Simulation summary

r2SCAN+rVV10 predicts that MgSnSe2 (Pnma) has a D_calc of 4.64 g cm⁻³, a decomposition energy (negative if stable) of 57 meV atom⁻¹ and a cohesive energy of 3.57 eV/atom.

r2SCAN+U gives Rb2LiCeF6 (Fm-3m) a D_calc of 4.33 g cm⁻³ and a decomposition energy (negative if stable) of 63 meV atom⁻¹.

r2SCAN+rVV10 gives Li2Mo3Te4 (P-1) (no spin) a D_calc of 6.72 g cm⁻³ and a cohesive energy of 4.03 eV/atom.

DFT (r2SCAN) predicts that ZrFeAl (Imma) has a D_calc of 5.95 g cm⁻³, a decomposition energy (negative if stable) of 6 meV atom⁻¹, a cohesive energy of 5.05 eV/atom and a DOS at EF of 0.55 per eV per atom.

r2SCAN+rVV10 predicts that MgAl2S4 (P-3m1) has a D_calc of 2.39 g cm⁻³, a decomposition energy (negative if stable) of 36 meV atom⁻¹ and a cohesive energy of 4.46 eV/atom.

DFT (r2SCAN) gives Mn4Ni7Sn6 (Im-3m, No. 229) a D_calc of 8.25 g cm⁻³, a decomposition energy (negative if stable) of 132 meV atom⁻¹, a cohesive energy of 3.91 eV/atom and a DOS at EF of 0.35 per eV per atom.

r2SCAN+rVV10 gives SrTeSe3 (Pnma, No. 62) a D_calc of 5.57 g cm⁻³, a decomposition energy (negative if stable) of 23 meV atom⁻¹ and a cohesive energy of 3.48 eV/atom.

DFT (r2SCAN) predicts that Rh7Pt3Sn2 (P-3m1, No. 164) has a D_calc of 14.17 g cm⁻³, a decomposition energy (negative if stable) of 56 meV atom⁻¹, a cohesive energy of 5.32 eV/atom and a DOS at EF of 0.91 per eV per atom.

As measured, ZnO (P63mc) has a cohesive energy of 173.8 kcal/mol (atomization energy per formula unit). As measured, ZnO (zincite, P63mc) has a density of 5.61 g/cm³. DFT (r2SCAN) gives B3 zinc oxide a D_calc of 5.70 g cm⁻³, a decomposition energy (negative if stable) of 9 meV atom⁻¹ and a cohesive energy of 3.76 eV/atom.

When Fe3Si (Fm-3m) is measured, the density is 7.191 g/cm³ (single crystal, 293 K). DFT (r2SCAN) gives Fe3Si (triiron silicide) (P63/mmc, No. 194) a D_calc of 7.09 g cm⁻³, a decomposition energy (negative if stable) of 46 meV atom⁻¹, a cohesive energy of 4.82 eV/atom and a DOS at EF of 0.56 per eV per atom.

DFT (r2SCAN) predicts that CsTiNb2W8Si22N44 (Pm, No. 6) has a D_calc of 4.87 g cm⁻³, a decomposition energy (negative if stable) of 25 meV atom⁻¹, a cohesive energy of 6.21 eV/atom and a DOS at EF of 0.08 per eV per atom.

DFT (r2SCAN) predicts that Sc5O2N3 (Immm) has a D_calc of 4.42 g cm⁻³, a decomposition energy (negative if stable) of 13 meV atom⁻¹, a cohesive energy of 6.68 eV/atom and a DOS at EF of 0.21 per eV per atom.

DFT (r2SCAN) gives NbVO5 (Pnma, No. 62) a D_calc of 3.90 g cm⁻³, a decomposition energy (negative if stable) of 112 meV atom⁻¹ and a cohesive energy of 6.22 eV/atom.

DFT (r2SCAN) gives Hf5TlPbB8 (P3m1, No. 156) a D_calc of 11.98 g cm⁻³, a cohesive energy of 6.58 eV/atom and a DOS at EF of 0.193 per eV per atom.

DFT (r2SCAN) predicts that Ti5Ge4 (Pnma, No. 62) has a D_calc of 6.12 g cm⁻³, a decomposition energy (negative if stable) of -22 meV atom⁻¹, a cohesive energy of 5.05 eV/atom and a DOS at EF of 0.52 per eV per atom.

Experiment gives BaTiO3 (perovskite, P4mm) a density of 6.02 g/cm³. DFT (r2SCAN) gives BaTiO3 (barium titanate) (Amm2, No. 38) a D_calc of 5.95 g cm⁻³, a decomposition energy (negative if stable) of -40 meV atom⁻¹ and a cohesive energy of 6.46 eV/atom.